Simulation summary

According to GFN1-xTB (tight binding), SiGe (space group R3̄m, rhombohedral) (+2% uniaxial deformation along [112̄0], cell otherwise fixed) (remark: doubtful: the gap is so narrow that the bands may be crossed or inverted) has a calculated E_g of 0.13 eV. In the lab, Si0.5Ge0.5 (alloy, amorphous) shows an optical gap of 1.43 eV (film, hydrogenated a-Si,Ge:H, about 50 at.% Ge, magnetron sputtered, Tauc plot).

According to r2SCAN+D3(BJ), HgZnSe2 (space group C2/m) has a mass per unit volume of 8.118 g/cm3, a mean nearest-neighbour distance of 2.559 Å, an a-axis length of 5.914 Å, a b lattice parameter of 5.379 Å, a cell length c of 10.90 Å and a cell angle beta (conventional cell) of 91.37 degrees.